According to LDA, the (11-20) MgZn4S4Te surface (space group R3m) (7.9 Å thick) has a CBM depth below vacuum of 3.87 eV.

At the PBEsol level, a neutral Y-site vacancy in YCu6Ge2 (space group P4/mmm) (supercell of 36 atoms) shows a density of states within about 0.4 eV of the Fermi energy of 0.345 states/eV per atom.

At the HSE06 level, the (100) Hf2CN surface (space group P4/nmm) (4.8 Å thick) shows an electron work function of 3.35 eV.

At the PBEsol level, the (101) rutile VO2 surface (9.5 Å thick) shows a density of states within about 0.2 eV of the Fermi energy of 0.371 states/eV per atom, a near-E_F spin polarization of 88.41 % and a maximum atom-resolved spin moment of 1.124 μB.

According to r²SCAN+rVV10, substitutional Pb on the In site in LiInSi2O6 (space group C2/c) (site fraction 1/4) has an energy of substitution of 3.11 eV.

At the PBEsol level, a neutral Ga-site vacancy (9-fold site) in Ag6InGa8 (space group R-3) (supercell of 30 atoms) shows a density of states within about 0.4 eV of the Fermi energy of 0.310 states/eV per atom.

According to r²SCAN, the (010) Fr2N2Br surface (space group C2/m) (7.4 Å thick) has a computed E_g of 0.00 eV.

At the HSE06 level, a (11-20) thin film of FePt2Au (thickness ≈ 8 Å) shows a net spin moment of 1.03 μ_B/atom.

According to MS-PBEl, substitutional Se on the As site in rock-salt InAs (site fraction 1/16) (remark: doubtful) has a density of states within about 0.4 eV of the Fermi energy of 0.521 states/eV per atom.

At the SOGGA level, the (11-20) LaAg2Sn surface (space group P6_3/mmc) (11.9 Å thick) shows a density of states within about 0.2 eV of the Fermi energy of 0.672 states/eV per atom.

At the LDA level, alpha-MnS (space group Fm-3m) shows a net spin moment of 1.89 μ_B/atom.

According to PBEsol, a neutral Si vacancy in TbAu2Si2 (space group I4/mmm) (25-atom cell) has a density of states within about 0.4 eV of the Fermi energy of 1.476 states/eV per atom, a near-E_F spin polarization of -79.28 %, a total magnetization of the cell of 29.06 μB and a maximum atom-resolved spin moment of 5.821 μB.

According to HSE06, the (10-11) Ni2Sn3 surface (space group R-3c) (10.5 Å thick) (remark: doubtful: it includes the strain energy of another functional's geometry) has an E_surf of 1.02 J/m^2.

At the HSE12 level, substitutional Cu on the Au site (site 2 of 2) in ScRhAu2 (space group I-4m2) (site fraction 1/16) shows a density of states within about 0.4 eV of the Fermi energy of 0.293 states/eV per atom.

At the HSE06 level, the (100) Ba2ZnAsSb surface (space group P2_1/m) (14.9 Å thick) shows an average nearest-neighbor distance of 2.779 Å, a film thickness measured between the outermost atomic centers of 12.98 Å and a closest atom–atom distance of 2.379 Å.

At the PBEsol level, Nb4B2SnSe (space group Amm2) shows a volume of 15.4 A^3/atom.

At the mBEEF level, TiNiAl5 (space group Cm) shows a density of states within about 0.4 eV of the Fermi energy of 0.563 states/eV per atom.

According to HSE06, Ru9Ir7 (space group P3m1) has a density of states within about 0.4 eV of the Fermi energy of 0.717 states/eV per atom.

At the LDA level, substitutional Cr on the Co site in cubic Laves phase TiCo2 (doped with 6.25% chromium) shows a density of states within about 0.4 eV of the Fermi energy of 1.381 states/eV per atom.

At the AM05 level, substitutional Ga on the Hf site in rock-salt HfC (space group Fm-3m) (site fraction 1/16) shows a density of states within about 0.4 eV of the Fermi energy of 0.213 states/eV per atom.

At the PET-OMAD-S (machine-learned potential) level, Au substituting for Cu in chalcopyrite CuInSe2 (space group I-42d) (1 in 8) shows an energy of substitution of 0.70 eV.

At the r²SCAN level, a 2D sheet of Sn2S3Te shows a length of lattice vector a of 3.802 Å, a b-axis lattice constant of 6.522 Å and a thickness t measured between outermost atomic centres of 3.293 Å.

According to r²SCAN+D3(BJ)-ATM, a neutral Sr-site vacancy in Sr2TiRuO6 (space group Fm-3m) (40-atom supercell, referenced to the pure elements) (remark: doubtful: it includes the strain energy of another functional's geometry) has a formation energy of 6.62 eV.

According to HSE06, substitutional Pt on the Cd site in Ag2CdSiS4 (space group Pmn2_1) (site fraction 1/4) has a length of lattice vector a of 7.737 Å, a b-axis lattice constant of 6.920 Å, a lattice parameter c of 6.656 Å, an average bond length at the dopant site (4 nearest neighbors) of 2.527 Å and a volume change per atom of -1.083 %.

According to rev-vdW-DF2, substitutional Sb on the Si site in InSiS3 (space group P-31m) (site fraction 1/6) (remark: doubtful: the moment doesn't fit the electron count, so bands are partly filled on this k-mesh) has a total magnetization of the cell of 0.775 μB and a maximum atom-resolved spin moment of 0.108 μB.

At the r²SCAN level, the (11-20) CoAu2CuSn4 surface (space group P3m1) (8.2 Å thick) shows an E_surf of 0.96 J/m^2.

At the r²SCAN level, the (110) Sc5Co4Ga surface (space group P4/mmm) (4.4 Å thick) shows a net spin moment of 0.16 μ_B/atom.

At the HSE06 level, the (100) Cs3H2F surface (space group I4/mmm) (8.7 Å thick) shows a computed E_g of 2.73 eV.

According to SevenNet-l3i5 (machine-learned potential), Ti3Se (space group I-4) (remark: without LO-TO splitting) has a highest Γ-point phonon frequency of 261 cm⁻¹.

At the PET-OMAD-S (machine-learned potential) level, a neutral Zr antisite on the Al site in Zr3Au2Al (space group I4_1/amd) (48-atom supercell, referenced to the pure elements) shows a formation energy of 1.31 eV.

According to PET-MAD-S 1.6 (machine-learned potential), Na9Ta2VTe12 (space group P3m1) has an enthalpy of formation of -0.80 eV atom⁻¹.

At the HSE06 level, the (110) YScAgCu surface (space group F-43m) (4.8 Å thick) shows a computed E_g of 0.00 eV.